Compound	Space group	Case	Theory	Remark	Result	experiment
GeLa₄P₂	Cmcm	(1 1 0) facet, 8.1 Å slab	vdW-DF3-opt2	-	electronic DOS in a window of about ±0.2 eV centered on the Fermi energy 0.851 states/eV per atom	-
Ca2Zn7In	P-4m2	-	DFT (PBEsol)	-	electronic DOS in a window of about ±0.4 eV centered on the Fermi energy 0.446 states/eV per atom	-
Al₂Cu₂SSe₂Te	P1	-	DFT (r2SCAN)	-	vt (polycrystal) 2.583 km/s; Debye temperature derived from elastic moduli 306.4 K	-
CoMn₂Ni	P4/mmm	-	DFT (PBEsol)	-	spectral reflectance at 589 nm 59.61 %; n(589 nm) 3.893; 589 nm extinction coefficient 3.822; n(193 nm) 0.931; 193 nm extinction coefficient 1.699	-
GaRuScZr	P4mm	-	rev-vdW-DF2	doubtful: it includes the strain energy of another functional's geometry	formation energy per atom -0.64 eV/atom	-
Ni₇Pd₃	C2/m	(1 0 0) facet, 12.7 Å slab	DFT (r2SCAN)	-	E_vac − EF 4.38 eV	-
PdNi4Cu4	I4/mmm	-	EAM (force field)	without LO-TO splitting	highest Γ-point phonon frequency 267 1/cm	-
kesterite Cu2ZnSiS4	I-4	-	hybrid DFT (HSE06)	-	computed energy gap 3.03 eV	Cu2ZnSiS4 (phase not stated): optical gap 3.25 eV (300 K, unpolarized, absorption)
CoIr₅	P6̄2m	(101̄0) facet, 16.1 Å slab	rMS-RPBEl	not the ground state	magnetic moment per atom 0.33 μB/atom	-
GePtSc	Pnma	neutral native Sc interstitial (Scᵢ), supercell of 24 atoms	hybrid DFT (HSE06)	doubtful: the cell, or its vacuum, may be too small for this result	electronic DOS in a window of about ±0.4 eV centered on the Fermi energy 0.276 states/eV per atom	-
PdTlYb	P31m	-	hybrid DFT (HSE06)	-	electronic DOS in a window of about ±0.4 eV centered on the Fermi energy 0.407 states/eV per atom	-
MgAg2TiSe4	I-4	neutral Ti-on-Mg antisite, 32-atom cell	DFT (PBEsol)	doubtful: the moment doesn't fit the electron count, so bands are partly filled on this k-mesh	net spin magnetization integrated over the cell 1.788 μ_B; largest local spin magnetic moment μ_spin 0.858 μ_B	-
CFe₂SiU	Cmcm	-	DFT (LDA)	-	electronic DOS in a window of about ±0.2 eV centered on the Fermi energy 1.365 states/eV per atom; degree of spin polarisation around EF 9.58 %; largest local spin magnetic moment μ_spin 0.388 μ_B	-
Bi₂HgSn	Fm3̄m	(1 1 0) facet, 5.4 Å slab	hybrid DFT (HSE06)	doubtful	E_vac − EF 4.08 eV	-
FePt4Ni3	I4/mmm	(100) surface, 3.8 Å film	hybrid DFT (HSE06)	doubtful	degree of spin polarisation around EF -54.44 %	-
Zr8ZnN4	P-1	neutral N vacancy, 26-atom cell, from the pure elements	MS-B86bl	doubtful: it includes the strain energy of another functional's geometry	E_f 3.68 eV	-